DFT results

Crystal; Space group; System; Theory; Remark; Surface energy γ [J m⁻²]
TiVW2; #225; (331) facet; r2SCAN meta-GGA; -; 2.92
epsilon-Fe2N-type W2C; -; (21-31) facet; r2SCAN meta-GGA; -; 2.97
Nb3Mn7FeIn; #156; (10-11) facet; r2SCAN meta-GGA; -; 2.10
MnTl3; P42/mnm; (112) surface; r2SCAN meta-GGA; -; 0.49
ScMgIn; #189; (21-30) facet; r2SCAN meta-GGA; -; 1.19
Ca2AuN; #63; (150) facet; r2SCAN meta-GGA; perhaps lowered by a distortion; 0.69
K2MoS4; #62; (111) facet; r²SCAN+rVV10; -; 0.27
CuHg2GaS4; #121; (110) facet; r2SCAN meta-GGA; -; 0.37
Fe7Al12; #2; (011) facet; r2SCAN meta-GGA; -; 1.79
SrCa(CO3)2; Pmc21; (001) surface; r2SCAN meta-GGA; -; 0.60
alacranite (As8S9); -; (011) facet; r²SCAN+rVV10; -; 0.19
ZrWO4; #13; (111) facet; r2SCAN meta-GGA; perhaps lowered by a distortion; 0.56
Ti2Sn3O10; #35; (110) facet; r2SCAN meta-GGA; -; 1.23
GdCo2Ni2B; #35; (110) facet; r2SCAN meta-GGA; -; 2.06
SrAl2O4; P21; (011) surface; r2SCAN meta-GGA; -; 1.48
K2Pb2Se3; #15; (100) facet; r²SCAN+rVV10; -; 0.31
Ti3Bi; #63; (001) facet; r2SCAN meta-GGA; -; 1.19
LiCaMgSiN3; #12; (11-2) facet; r2SCAN meta-GGA; -; 1.23
BaCdS2; Pnma; (100) surface; r²SCAN+rVV10; -; 0.75
Li2S; #194; (10-10) facet; r2SCAN meta-GGA; -; 0.25
1T-VS2; -; (0001) facet; r²SCAN+rVV10; -; 0.20
LiSiB; F-43m; (331) surface; r2SCAN meta-GGA; may be polar; 1.81
MgAl2SiN4; #121; (102) facet; r²SCAN+rVV10; -; 2.61
Tm2NiSn6; Cmmm; (010) surface, no spin; r²SCAN+rVV10; -; 1.08